Computed values

rev-vdW-DF2 on r²SCAN+rVV10 geometries gives one Sr atom on free-standing monolayer 1H-WS2 with two neighbouring S vacancies in the upper face (remark: the same calculation in r2SCAN+rVV10 missed its lab check) an adsorption energy at the most stable site, relative to the isolated atom (positive = bound) of 3.56 eV, an energy at the penetration transition state, referenced to the free atom of 5.64 eV, a relative energy of the deepest site (zero: adatom on pristine sheet) of -2.70 eV and an energy change from an adatom on the pristine sheet to the transition state for crossing the sheet of 6.50 eV.
HSE06-D3(BJ)//r²SCAN+rVV10 predicts that the reaction O-SiH3* + glycol → O-SiH2(OCH2CH2OH)* + H2 (co-reactant's ligand exchange; following O-H* + SiH3(NiPr2) → O-SiH3* + HNiPr2; the grafted Si is bonded to one O of the surface) on low-cristobalite SiO<sub>2</sub>(101) carrying 4.9 single (Q³) SiOH groups per 100 Å² (1.63 nm² supercell) has an E<sub>LUMO</sub> − E<sub>vac</sub> of the slab after reaction, with any gaseous byproduct removed of -0.79 eV.
HSE06-D3(BJ)//r²SCAN+rVV10 gives the etch step *ZnF + *O + HF(g) + HF(g) → *ZnF-F + *O-H + HF(g), where F is shared with Zn and Zn (HF splitting its H-F bond over ZnF and O, with a second HF as the proton's relay) on wurtzite-structure ZnO(0001) fluorinated with 5.6 bridging F/nm² (site with one O having initial d(O–Zn) = 1.95, 2.01, 2.04, 2.05 Å, cell area 1.08 nm²) (remark: not checked against measurements; the polar slab has an unscreened field) a net energy change from isolated reactants to isolated products of -0.82 eV.
HISS predicts that an O vacancy holding one H in amorphous In-Sc oxide (In:Sc = 5:1) (remark: a learned potential made the glass; not checked against measurements; in r2SCAN it would probably ionise first at some sites) has a σ over sites of the lowest single-hop barrier for metal-bonded H to hydroxyl, charge +1 of 0.30 eV.
DFT-HSE06 predicts that the Mg<sub>Hf</sub>–Si<sub>Hf</sub> pair in ferroelectric orthorhombic hafnium oxide (charge -1, spin 1/2, about C1 symmetry, nucleus: Si with 6 O at 1.75 to 1.89 Å, part of the defect, 1.75 Å from the atom with the most spin) (remark: this charge is never the stable one; the electron may be partly the host's own; the isotropic part lacks core polarization) has an isotropic HFCC of ²⁹Si of 34.5 MHz and an axial component b of the ²⁹Si hyperfine tensor (A∥ = a + 2b) of -0.82 MHz.
DFT-HSE06 gives the B<sub>Al</sub>–O<sub>N</sub> pair in wurtzite aluminum nitride (space group P6<sub>3</sub>mc, no. 186) (charge 0, spin 1/2, about Cs symmetry, nucleus: N with 1 B at 1.59 Å and 3 Al at 1.92 Å, 1.59 Å from the atom with the most spin, mean of 2 alike) a principal component of A(¹⁴N) with the smallest absolute value of 10.0 MHz, an intermediate-magnitude principal value of the ¹⁴N hyperfine tensor of 10.3 MHz, an A(¹⁴N) principal value (largest in magnitude) of 17.2 MHz and a part of the ¹⁴N hyperfine constant a<sub>iso</sub> due to core-electron spin polarization of -1.28 MHz.
DFT-HSE06 gives a V_Ge center in the near-interface region of SiO<sub>2</sub>-on-Si<sub>0.75</sub>Ge<sub>0.25</sub>(110) with Si<sub>0.75</sub>Ge<sub>0.25</sub> strained in plane to Si (2.8 Å from interface 1 on the Si<sub>0.75</sub>Ge<sub>0.25</sub> side, site with 4 Si neighbors) (remark: one site in one model; a metastable level; a nearby site is lower; a lower state of another sort isn't counted; this method missed its lab check) a thermodynamic charge-state transition energy (-1/-2) from the valence band top of Si<sub>0.75</sub>Ge<sub>0.25</sub> of 0.82 eV, a conduction band minimum of Si<sub>0.75</sub>Ge<sub>0.25</sub> minus the (-1/-2) charge transition level of 0.08 eV, a Fermi level above the amorphous SiO<sub>2</sub> VBM at which charge states -1 and -2 have equal formation energy of 4.64 eV and an E<sub>C</sub> − E<sub>t</sub> (-1/-2, a-SiO<sub>2</sub>) of 2.84 eV.
r²SCAN with half a core hole predicts that an O atom (of a hydroxyl; neighbours Ga at 1.92 Å (which has 5 O), Zn at 2.00 Å (4 O), In at 2.35 Å (6 O); H at 1.008 Å; 1.01 Å from the defect) at interstitial H (charge +1; as a hydroxyl; nearest metals Zn at 2.4 Å, Ga at 2.4 Å, Zn at 2.6 Å, In at 2.7 Å and Ga at 2.8 Å) in a-InGaZnO (In:Ga:Zn = 1:1:4) (remark: such values missed their lab check; a learned potential made the glass; includes a lasting rearrangement of the glass) has an oxygen K-edge absorption threshold shift ΔE relative to the same atom in the absence of the defect of 1.95 eV and a shift in the center of gravity of the O K-edge absorption relative to the same atom without the defect of 1.24 eV.